{"formula": "Ge₄SSe₂Te", "sg": "Pm", "case": "+0.5% axial strain in the [010] direction", "xc": "rev-vdW-DF2", "cell parameter a [Å]": 4.429, "lattice parameter b [Å]": 3.939, "c lattice constant [Å]": 11.08, "D_calc [g/cc]": 5.225, "avg. NN distance rNN [Å]": 2.559, "shortest Se nearest-neighbour distance [Å]": 2.575}